SrAl4 [I4/mmm], +1.5% uniaxial strain along [001] by PET-MAD-S 1.6 (machine-learned potential) => volume 22.3 Å³ per atom